DFT results

InScN2 in P3m1 by GW (G0W0 from PBE) → calculated minimum direct band gap 2.212 eV
Al2PAs in R3m by PW91 → atomic volume 22.1 Å³ per atom
Si₅C₃Ge₂ in R3m by PET-OMAD-S (machine-learned potential) → frequency of the lowest Γ-point optical mode (negative values denote imaginary frequencies) -37.30 cm-1
rock-salt GaN by revPBE (remark: doubtful: it includes the strain energy of another functional's geometry) → energy difference ΔE with respect to the wurtzite phase 487.1 meV per atom